r2SCAN+rVV10 run on trisilylamine adsorbed on a free monolayer of WSe2, adsorbed without dissociation, 0.66/nm² finished: closest nonbonded contact between adsorbate Si and surface Se = 4.01 Å